1. IrSiTe (P21/c, No. 14), (100) slab, 5.8 Å thick layer: HSEsol E_vac − E_VBM 5.73 eV
2. geikielite (MgTiO3) (R-3), Te substituting for Mg, 1 in 8: r2SCAN meta-GGA net μ_spin per cell 2 μ_B, max. atomic spin moment ms 0.334 μ_B
3. CoMo3V4 (P4/mmm, No. 123): PBEsol+DMFT largest long-lived d-shell local moment in the paramagnetic state 0.517 μ_B, maximum short-time (τ = 0) d-shell moment 1.883 μ_B
4. PtSSb (P213, No. 198), neutral vacancy on the Pt sublattice, 24-atom host supercell, chemical potentials taken from the elemental phases: GGA-PBEsol formation energy E_f 0.86 eV
5. PbSnTe2 (R-3m, No. 166), (11-20) slab, 9.0 Å thick layer: r2SCAN meta-GGA surface formation energy 0.24 J m⁻²
6. Mg5Zn (R32), (10-10) surface, 9.2 Å film: DFT-LDA work function φ 3.81 eV
7. Al3As5BGa (Imm2, No. 44), (010) slab, 7.7 Å thick layer: GGA-PBEsol E_vac − E_VBM 4.94 eV
8. TaSi2 (P3212), Ag substituting for Ta, 1 in 9: r2SCAN meta-GGA lattice constant a 4.763 Å, unit-cell parameter c 6.643 Å, mean distance between the dopant and its 10 nearest neighbours 2.762 Å, change in cell volume per atom 0.815 %
9. L12 TiIr3 (Pm-3m): DFT-LDA mean density of states in a window of roughly ±0.4 eV centred on EF 0.746 states/eV per atom
10. Ga2NiSc6 (P-62m, No. 189), neutral Sc self-interstitial, 27-atom supercell: GGA-PBEsol mean density of states in a window of roughly ±0.4 eV centred on EF 1.142 states/eV per atom, net μ_spin per cell 0.000 μ_B, max. atomic spin moment ms 0.000 μ_B
11. C2HfN2Ti3 (P4mm, No. 99), Mo at the Ti position (site 1 of 3), 1/12 substitution: r2SCAN meta-GGA mean density of states in a window of roughly ±0.4 eV centred on EF 0.307 states/eV per atom
12. CsK2Au2 (Cmc21), (100) surface, 5.1 Å film: r2SCAN+SOC calculated band-gap energy 0.00 eV
13. C7Nb3Ta2Ti2 (Cm, No. 8), neutral Ta-on-Ti antisite defect (site 2 of 2), 42-atom supercell: r2SCAN meta-GGA mean density of states in a window of roughly ±0.4 eV centred on EF 0.317 states/eV per atom
14. BiFeO4 (I41md, No. 109), (110) slab, 4.8 Å thick layer: HSE06 hybrid DFT E_vac − E_VBM 6.52 eV
15. CoO4V (C2/m, No. 12), (001) slab, 5.9 Å thick layer: GGA-PBEsol (remark: doubtful) work function φ 5.87 eV
16. Al3InN2P2 (P3m1, No. 156), (11-20) slab, 7.0 Å thick layer: GGA-PBEsol average nearest-neighbor distance 2.023 Å, geometric slab thickness excluding atomic radii 6.734 Å, closest atom–atom distance 1.815 Å